Calculated properties

- Ge4 Ir3 La2 Pt1 (P4̄m2): r2SCAN meta-GGA ρλ along the worst axis 73.6 ×10⁻¹⁶ Ω m²
- B1 Ir1 Pd1 (P2₁/m): r2SCAN meta-GGA elastic modulus c44 9.1 GPa, elastic modulus c55 54.6 GPa, elastic modulus c66 168 GPa, elastic modulus c15 10.9 GPa, elastic modulus c25 51.1 GPa, elastic modulus c35 -39.2 GPa
- MgTaPd14 (P4/mmm): r2SCAN meta-GGA CIELAB lightness L* 84, a* 1, b* value 2, CIE 1976 a,b chroma 2
- H1 Po1 Y1 (P6̄m2): r2SCAN meta-GGA electron effective mass 0.53 m₀
- As1 K1 Pb1 (P6₃mc): r²SCAN+rVV10 K/G 1.69, longitudinal speed of sound 2.92 km s⁻¹, sound velocity vT (shear mode) 1.68 km s⁻¹, average speed of sound 1.86 km s⁻¹, θ_Debye 174 K, lower limit of lattice thermal conductivity 0.34 W m-1 K-1
- Mg1 Pd2 Ti1 (P4/mmm): r2SCAN meta-GGA shear modulus G 28.8 GPa, elastic modulus (E) 79.3 GPa, negative ratio of transverse to axial strain 0.38, theoretical density 7.39 g/cc, B 107 GPa, A^U 5.2
- NiGa2S4 (P-3m1): r²SCAN+rVV10 electron effective mass 1.80 m₀
- RbGdW2O8 (C2/c): r2SCAN meta-GGA net magnetization 0.00 μ_B/atom